DFT results

Sc2ZrRu5B2 (P4/mbm) | r2SCAN | optical absorption per unit volume of a small spherical particle in water between 400 and 700 nm 11 μm²/μm³ | optical absorption per unit volume of a small spherical particle in water between 700 and 1350 nm 6.8 μm²/μm³
Sc3NbPt12 (P4/mmm) | r2SCAN | optical absorption per unit volume of a small spherical particle in water between 400 and 700 nm 7.3 μm²/μm³ | optical absorption per unit volume of a small spherical particle in water between 700 and 1350 nm 2.9 μm²/μm³
ScZr3 (Pmm2) | r2SCAN | optical absorption per unit volume of a small spherical particle in water between 400 and 700 nm 13 μm²/μm³ | optical absorption per unit volume of a small spherical particle in water between 700 and 1350 nm 4.5 μm²/μm³
Sr2Mg12Ag5 (R-3m) | r2SCAN | optical absorption per unit volume of a small spherical particle in water between 400 and 700 nm 19 μm²/μm³ | optical absorption per unit volume of a small spherical particle in water between 700 and 1350 nm 2.7 μm²/μm³
Ba3Cu2 (P-3m1) | r2SCAN | optical absorption per unit volume of a small spherical particle in water between 400 and 700 nm 28 μm²/μm³ | optical absorption per unit volume of a small spherical particle in water between 700 and 1350 nm 9.8 μm²/μm³
Y2ScSnC (P4/mmm) | r2SCAN | optical absorption per unit volume of a small spherical particle in water between 400 and 700 nm 13 μm²/μm³ | optical absorption per unit volume of a small spherical particle in water between 700 and 1350 nm 4.5 μm²/μm³
Zr2IrAu (Amm2) | r2SCAN | optical absorption per unit volume of a small spherical particle in water between 400 and 700 nm 13 μm²/μm³ | optical absorption per unit volume of a small spherical particle in water between 700 and 1350 nm 5.2 μm²/μm³
Au3Bi (P6_3/mmc) | r2SCAN | optical absorption per unit volume of a small spherical particle in water between 400 and 700 nm 14 μm²/μm³ | optical absorption per unit volume of a small spherical particle in water between 700 and 1350 nm 3.4 μm²/μm³
Ag6Au (R-3m) | r2SCAN | optical absorption per unit volume of a small spherical particle in water between 400 and 700 nm 47 μm²/μm³ | optical absorption per unit volume of a small spherical particle in water between 700 and 1350 nm 0.51 μm²/μm³
ScAg2Al (P6_3/mmc) | r2SCAN | optical absorption per unit volume of a small spherical particle in water between 400 and 700 nm 18 μm²/μm³ | optical absorption per unit volume of a small spherical particle in water between 700 and 1350 nm 8.1 μm²/μm³
CaLa3Fe (Pm-3m) | r2SCAN | optical absorption per unit volume of a small spherical particle in water between 400 and 700 nm 19 μm²/μm³ | optical absorption per unit volume of a small spherical particle in water between 700 and 1350 nm 6.1 μm²/μm³
Y8GeP3S4 (R-3m) | r2SCAN | optical absorption per unit volume of a small spherical particle in water between 400 and 700 nm 13 μm²/μm³ | optical absorption per unit volume of a small spherical particle in water between 700 and 1350 nm 20 μm²/μm³
HfSiP (P4/nmm) | r2SCAN | optical absorption per unit volume of a small spherical particle in water between 400 and 700 nm 10 μm²/μm³ | optical absorption per unit volume of a small spherical particle in water between 700 and 1350 nm 7.6 μm²/μm³
Ca4PtAg3 (P4/mmm) | r2SCAN | optical absorption per unit volume of a small spherical particle in water between 400 and 700 nm 42 μm²/μm³ | optical absorption per unit volume of a small spherical particle in water between 700 and 1350 nm 6.6 μm²/μm³
BaSrAu3 (Cmcm) | r2SCAN | optical absorption per unit volume of a small spherical particle in water between 400 and 700 nm 26 μm²/μm³ | optical absorption per unit volume of a small spherical particle in water between 700 and 1350 nm 10 μm²/μm³
VRh2Ir (Cmcm) | r2SCAN | optical absorption per unit volume of a small spherical particle in water between 400 and 700 nm 5.2 μm²/μm³ | optical absorption per unit volume of a small spherical particle in water between 700 and 1350 nm 2.1 μm²/μm³